First-principles data

crystal & symmetry & case & method & remark & net magnetic moment μ [μB/atom] & experimental value \\
\hline
monoclinic MnPt₃Se₈ & C2/m, no. 12 & - & PBEsol+SOC & - & 0.24 & - \\
tetragonal Fe₃Ni & P4/mmm, no. 123 & - & PBEsol+SOC & - & 2.13 & - \\
orthorhombic Fe₂PtNi₅ & Cmmm, no. 65 & (001)-plane biaxial strain: +1% & DFT (PBEsol) & - & 1.18 & - \\
trigonal Ir₂Co₇Ni & P3m1, no. 156 & P = 20 GPa & DFT (r2SCAN) & - & 1.39 & - \\
monoclinic PtPd₂Ni₆ & C2/m, no. 12 & - & AM05 & - & 0.57 & - \\
CoOF & P41212 & spins up-down-up-down & hybrid DFT (HSE06) & - & 0.00 & - \\
tetragonal Fe₃Ir & P4/mmm, no. 123 & (001)-plane biaxial strain: +3.6% & DFT (PBEsol) & - & 2.16 & - \\
V3Mn2ReCo3Pt3 & P-1 & +1.5% biaxial strain in the (100) plane & DFT (LDA) & doubtful & 0.27 & - \\
tetragonal Co₃Ni₄ & I4/mmm, no. 139 & uniaxially strained by +1.6% along [001] & DFT (r2SCAN) & - & 1.17 & - \\
tetragonal Rh₂CoAl₃ & P4/mmm, no. 123 & - & OFR2 & - & 0.06 & - \\
FeRu5Sn6 & C2/m & - & DFT (PBEsol) & - & 0.37 & - \\
monoclinic BaVO₃ & P2₁/m, no. 11 & lattice parameters set to SrVO₃ values & BEEF-vdW & - & 0.20 & - \\
hexagonal CoNiPd₂ & P6̄m2, no. 187 & - & hybrid DFT (HSE06) & - & 0.98 & - \\
Fe3N & P6322 & spins up-up-down-down & DFT (r2SCAN) & - & 0.00 & Fe3N (P6322): saturation moment per atom 1.51 μB (average per Fe atom) \\
tetragonal Ag₂FeCuP₂O₈ & P4̄, no. 81 & uniaxially strained by +3% along [001] & optPBE-vdW & - & 0.31 & - \\
cubic chromium monocarbide (CrC) & Fm3̄m, no. 225 & (001)-plane biaxial strain: -3% & DFT (LDA) & - & 0.00 & - \\